According to HISS, a (001) slab of CuCd2P2O8 [P-1, no. 2] (13.0 Å film) has an electron affinity of 3.52 eV.

According to SCAN, LuYS2Te [C2, no. 5] (remark: doubtful: it includes the strain energy of another functional's geometry) has an energy of mixing from Lu2S2Te and Y2S2Te in the Immm structure of 3.159 meV/atom.

At the r2SCAN meta-GGA level, neutral silver on the niobium site in NbAg3Se2Te2 [Cmm2, no. 35] (32-atom cell, from the pure elements) shows a formation energy of 4.77 eV.

According to PET-OMat-S (machine-learned potential), Cu2Pd6Ge [C2/m, no. 12] has a lowest optical phonon at the zone centre (negative if imaginary) of 47.01 cm⁻¹.

At the r2SCAN meta-GGA level, palladium on the indium site in chalcopyrite copper indium sulfide (1 in 8) shows a lattice constant a of 5.533 Å, a lattice constant c of 10.90 Å, a mean distance from the doped site to its 4 nearest neighbours of 2.378 Å and a change in volume per atom of -1.708 %.

At the r2SCAN+D3(BJ) level, a (100) slab of Y2Ba2Ge2O [I4/mmm, no. 139] (7.0 Å film) shows a work function of 2.92 eV.

At the OFR2 level, Cd substituting for Au in Sr2AuGe3 [Fmmm] (1 in 4) (remark: doubtful: it includes the strain energy of another functional's geometry) shows a substitution energy of 1.13 eV.

At the GAM level, neutral niobium on the tantalum site in V2Nb3TaC3 [P3m1, no. 156] (36-atom cell) shows a density of states within about 0.4 eV of the Fermi level of 0.539 states/eV per atom.

According to DFT (PBEsol), ScSrAs [I4/mmm, no. 139] has a density of states within about 0.4 eV of the Fermi level of 1.085 states/eV per atom.

At the r2SCAN meta-GGA level, the neutral strontium vacancy (14-fold site) in Ag2Sr3 [R-3, no. 148] (30-atom cell) shows a density of states within about 0.4 eV of the Fermi level of 0.681 states/eV per atom.

At the rev-vdW-DF2 level, silicon on the aluminum site (site 1 of 2) in Al2Mo3W3 [Pmm2, no. 25] (1 in 8) shows a density of states within about 0.4 eV of the Fermi level of 0.434 states/eV per atom.

At the HSE06 hybrid DFT level, Pd substituting for Ni in MgIrNiGa [F-43m] (1 in 8) (remark: doubtful: it includes the strain energy of another functional's geometry) shows a substitution energy of -0.84 eV.